Computed values

V-phase Sc2AlSi2; HSEsol (remark: doubtful); average DOS within approximately ±0.2 eV of the Fermi level: 0.249 states/eV per atom
SnSTe (P63mc), -1% uniaxial strain along [1-100]; rVV10; average DOS within approximately ±0.2 eV of the Fermi level: 0.402 states/eV per atom; strain-induced change in total energy: -0.006 meV atom⁻¹; tension-positive uniaxial stress: -0.132 GPa
Sr2Au2CoO2S2 (I4/mmm); r2SCAN; average DOS within approximately ±0.2 eV of the Fermi level: 0.140 states/eV per atom; spin polarization near the Fermi level: -32.68 %; largest local spin magnetic moment μ_spin: 2.422 Bohr magnetons
Mo3Al5 (Cmmm); r2SCAN; average DOS within approximately ±0.2 eV of the Fermi level: 0.612 states/eV per atom
PtIn2 (Fm-3m), +1.5% uniaxial strain along [110]; r2SCAN; average DOS within approximately ±0.2 eV of the Fermi level: 0.364 states/eV per atom; Fermi velocity averaged over the Fermi surface: 11.84 10⁵ m/s; strain-induced change in total energy: 1.545 meV atom⁻¹; tension-positive uniaxial stress: 1.447 GPa
Ti2TaWC4 (P2/m); r2SCAN; average DOS within approximately ±0.2 eV of the Fermi level: 0.330 states/eV per atom
Ag2CdVTe4 (I-42m); HISS (remark: doubtful: it relaxed to a cell whose proportions differ from the given one's by over 8%); average DOS within approximately ±0.2 eV of the Fermi level: 0.255 states/eV per atom; spin polarization near the Fermi level: 75.58 %; largest local spin magnetic moment μ_spin: 2.092 Bohr magnetons
V2Al (Cmcm), (010) biaxial strain, ε = +2%; HISS; average DOS within approximately ±0.2 eV of the Fermi level: 0.525 states/eV per atom; strain-induced change in total energy: 7.451 meV atom⁻¹; average in-plane stress (tensile positive): 4.176 GPa
Zn3Si (Pmmm), with the lattice vectors of Cu3Si; PBEsol; average DOS within approximately ±0.2 eV of the Fermi level: 0.264 states/eV per atom; Fermi velocity averaged over the Fermi surface: 13.63 10⁵ m/s; direction-averaged Drude plasma frequency: 11.99 eV; directionally averaged resistivity–mean free path product: 5.544 10⁻¹⁶ Ω m²
FePdAl2 (P4/mmm); HSE06; average DOS within approximately ±0.2 eV of the Fermi level: 0.170 states/eV per atom; Fermi velocity averaged over the Fermi surface: 7.723 10⁵ m/s; Voigt–Reuss–Hill shear modulus: 107.4 GPa; modulus of elasticity (Hill average): 269.9 GPa; stiffness matrix element C11: 302.9 GPa; stiffness matrix element C12: 145.2 GPa
RaAu2I6 (I4/mmm); optB86b-vdW (remark: doubtful: the cell's symmetry or starting geometry may have kept it from a lower structure); average DOS within approximately ±0.2 eV of the Fermi level: 0.410 states/eV per atom
Au3Cu5 (Cmmm); WC; average DOS within approximately ±0.2 eV of the Fermi level: 0.299 states/eV per atom
Hf2MoPt (Fm-3m); PBEsol; average DOS within approximately ±0.2 eV of the Fermi level: 0.351 states/eV per atom; Fermi velocity averaged over the Fermi surface: 4.491 10⁵ m/s; direction-averaged Drude plasma frequency: 3.693 eV; directionally averaged resistivity–mean free path product: 18.77 10⁻¹⁶ Ω m²
Cu2ZnSnSeTe3 (Cm), (001) in-plane biaxial strain of +3%, no out-of-plane cell relaxation; r2SCAN; average DOS within approximately ±0.2 eV of the Fermi level: 0.074 states/eV per atom; strain-induced change in total energy: 16.74 meV atom⁻¹; average in-plane stress (tensile positive): 3.054 GPa
Sc3Sb (Pm-3n); HSE06; average DOS within approximately ±0.2 eV of the Fermi level: 0.669 states/eV per atom
Zn2N (Pnnm), with the lattice vectors of Co2N; HSE06; average DOS within approximately ±0.2 eV of the Fermi level: 0.257 states/eV per atom
In2Te (Cmcm), -2% biaxial strain in the (100) plane; HSE06; average DOS within approximately ±0.2 eV of the Fermi level: 0.306 states/eV per atom; strain-induced change in total energy: 3.747 meV atom⁻¹; average in-plane stress (tensile positive): -0.997 GPa
A15 Nb3Pt (Pm-3n); LDA; average DOS within approximately ±0.2 eV of the Fermi level: 1.262 states/eV per atom; Voigt–Reuss–Hill shear modulus: 87.57 GPa; modulus of elasticity (Hill average): 233.9 GPa; stiffness matrix element C11: 428.6 GPa; stiffness matrix element C12: 141.5 GPa; stiffness matrix element C44: 62.18 GPa
FeVF6 (Fm-3m), on the lattice of FeNbF6; HLE17 (remark: doubtful: the cells may be in different spin or electronic states, so their differences needn't come from the stated change); average DOS within approximately ±0.2 eV of the Fermi level: 1.650 states/eV per atom; spin polarization near the Fermi level: 24.25 %
InSnSb (P63mc); HSEsol+SOC (remark: doubtful); average DOS within approximately ±0.2 eV of the Fermi level: 0.340 states/eV per atom
Ba2Cu3Ga (Pmm2); LDA; average DOS within approximately ±0.2 eV of the Fermi level: 0.654 states/eV per atom
Y3LuB4 (Cm); LDA; average DOS within approximately ±0.2 eV of the Fermi level: 0.664 states/eV per atom
SrCa2Au3 (P4/mmm); r²SCAN+SOC; average DOS within approximately ±0.2 eV of the Fermi level: 0.611 states/eV per atom
ScNbRh4 (F-43m); optPBE-vdW; average DOS within approximately ±0.2 eV of the Fermi level: 1.311 states/eV per atom; Voigt–Reuss–Hill shear modulus: 84.96 GPa; modulus of elasticity (Hill average): 223.2 GPa; stiffness matrix element C11: 280.7 GPa; stiffness matrix element C12: 158.9 GPa; stiffness matrix element C44: 106.2 GPa
Pb2GeSn (P3m1), (0001) in-plane biaxial strain of -2.4%, no out-of-plane cell relaxation; r²SCAN-L; average DOS within approximately ±0.2 eV of the Fermi level: 0.157 states/eV per atom
BP (P63/mmc); r2SCAN; average DOS within approximately ±0.2 eV of the Fermi level: 0.254 states/eV per atom; Fermi velocity averaged over the Fermi surface: 11.20 10⁵ m/s; total energy per atom referenced to the zinc-blende (B3) structure: 1347 meV atom⁻¹
GeTaSi2C3Sn (Cm); r²SCAN+SOC; average DOS within approximately ±0.2 eV of the Fermi level: 0.347 states/eV per atom
ScPtZn (I4mm); WC; average DOS within approximately ±0.2 eV of the Fermi level: 0.377 states/eV per atom; Fermi velocity averaged over the Fermi surface: 4.728 10⁵ m/s
SnTa2S4Se2 (C2/m); HISS; average DOS within approximately ±0.2 eV of the Fermi level: 0.111 states/eV per atom
Co2ZnSn (Fm-3m); optB88-vdW; average DOS within approximately ±0.2 eV of the Fermi level: 0.678 states/eV per atom; Fermi velocity averaged over the Fermi surface: 2.975 10⁵ m/s; spin polarization near the Fermi level: 33.76 %; largest local spin magnetic moment μ_spin: 0.216 Bohr magnetons
Au4SnSb (P4mm); HSE06 (remark: doubtful: it relaxed to a cell whose proportions differ from the given one's by over 8%); average DOS within approximately ±0.2 eV of the Fermi level: 0.254 states/eV per atom
Ba2IrCu (R3m); optPBE-vdW; average DOS within approximately ±0.2 eV of the Fermi level: 0.447 states/eV per atom; Fermi velocity averaged over the Fermi surface: 2.892 10⁵ m/s